We ran HSE06 ΔSCF on r²SCAN geometries on a N interstitial defect (N_i) in β-Ga2O3 (charge -1, on the O site with 3 Ga at 1.84 to 1.94 Å, atom: Ga with 5 O at 1.95 to 2.10 Å and 1 N at 1.99 Å, 2.0 Å from the defect) (remark: such values missed their lab check, which had only other elements) and found that its core-level Ga 2p binding-energy shift (relative to the same site in the perfect crystal) is -0.50 eV and its core-level Ga 2p binding-energy shift (relative to the mean over Ga's sites in the perfect crystal) is -0.54 eV. We ran LAK ΔSCF on r²SCAN geometries on the nearest metal to an H on metal at an O vacancy holding one H (charge -1; with two electrons trapped on metals) in amorphous InGaZnO4 of low density (5.24 g/cm³) (remark: not checked against measurements; a learned potential made the glass; without the cell's charged background, about 0.2 eV higher per unit of positive charge; some sites may ionize in a larger cell; some sites include a lasting rearrangement of the glass; most sites are probably less stable than at charge +1) and found that its core-level Ga 2p binding-energy shift (relative to its element's mean in the defect-free film, mean over 15 sites where that is Ga) is -0.02 eV, its core-level Ga 2p binding-energy shift (relative to its element's mean in the defect-free film, lowest of 15 sites where that is Ga) is -0.51 eV, its core-level Ga 2p binding-energy shift (relative to its element's mean in the defect-free film, highest of 15 sites where that is Ga) is 0.52 eV, its core-level Ga 2p binding-energy shift (relative to its element's mean in the defect-free film, mean over the 12 sites where it's bonded to 3 O and 1 H) is 0.02 eV and its core-level Ga 2p binding-energy shift (relative to its element's mean in the defect-free film, mean over the 3 sites where it's bonded to 4 O and 1 H) is -0.17 eV.